Calculations on Al1 Cu2 Ti1(101̄0) [P6₃/mmc] (7.1 Å thin film) with r2SCAN meta-GGA yield a nearest-neighbor distance averaged over all atoms of 2.455 Å, a film thickness (nucleus to nucleus) of 5.639 Å and a smallest interatomic separation of 2.356 Å.
With MS2, we obtain for Cd2 Mg1 Se3(101̄0) [P3̄m1] (10.3 Å thin film) an electron affinity (EA) of 4.41 eV.
Calculations on Co2 Ni1 Rb2 S4(1 1 0) [Fmmm] (4.9 Å thin film) with HSE12s yield an ionisation energy of 3.39 eV.
Calculations on Ba1 Cu2 P4(0 1 0) [Fddd] (12.6 Å thin film) with N12 yield a WF of 3.32 eV.
With MS-B86bl, we obtain for a (001) film of WAl (about 11 Å thick, with Si for the outermost Al) a theoretical E_gap of 0.00 eV.
With r2SCAN meta-GGA, we obtain for a substitutional Mg impurity at the Mn site in Co3 Fe1 Mn1 Ni3 [Pmmm] (on 1 of 4 sublattice sites) a density of electronic states g(E) within roughly 0.4 eV on either side of the Fermi level of 0.691 states/eV per atom, a degree of spin polarisation around EF of -56.80 %, a net spin magnetic moment per cell of 51.21 Bohr magnetons and a maximum site-projected spin moment of 3.495 Bohr magnetons.
With DFT-LDA, we obtain for the (010) surface of Mg3ZnO4 [Cm] (6.6 Å film) (remark: doubtful: it includes the strain energy of another functional's geometry) a γ_surf of 1.55 J m⁻².
Calculations on a substitutional S impurity at the N site (6-fold site) in B1 F1 N2 Sr2 [Pnma] (on 1 of 16 sublattice sites) with r²SCANh yield a theoretical max. energy gap near EF of 1.824 eV, a theoretical HOMO-LUMO gap of 1.824 eV, a net spin magnetic moment per cell of 1 Bohr magnetons and a maximum site-projected spin moment of 0.195 Bohr magnetons.
With r2SCAN meta-GGA, we obtain for Hg3 Se1 Te4 Zn2 [C2] a volume per atom of 31.2 Å^3/atom.
Calculations on a (010)-cut slab of Co1 Ni3 Pt3 (~7 Å thick, indexed on the ordered crystal's axes, outermost Pt replaced by Au) with DFT (PBEsol) yield a net magnetic moment μ of 0.68 μ_B/atom.
Calculations on Cs1 H5 O8 P2 [P1̄] with r²SCAN50 yield a theoretical max. energy gap near EF of 10.88 eV and a theoretical HOMO-LUMO gap of 10.88 eV.
Calculations on Co substituting for Zn in stannite Cu2ZnGeS4 [I-42m] (1 in 4) with r²SCAN+rVV10 yield a net spin magnetic moment per cell of 3 Bohr magnetons and a maximum site-projected spin moment of 2.298 Bohr magnetons.
Calculations on Mg3 Mo1 N4 [C2/m] with r²SCAN+D3(BJ) yield an enthalpy of formation of -1.01 eV per atom.
With HISS, we obtain for Al3 As1 In1 Sb3 [Amm2] a theoretical max. energy gap near EF of 1.280 eV and a theoretical HOMO-LUMO gap of 1.280 eV.
With r2SCAN meta-GGA, we obtain for the (10-10) surface of ZrNi2Sn [P63/mmc] (11.0 Å film) a nearest-neighbor distance averaged over all atoms of 2.505 Å, a film thickness (nucleus to nucleus) of 9.415 Å and a smallest interatomic separation of 2.305 Å.
Calculations on a sheet of SrO4Cl2 [Ccce] (1 layer) with vdW-DF3-opt2 yield an ionisation energy of 4.90 eV.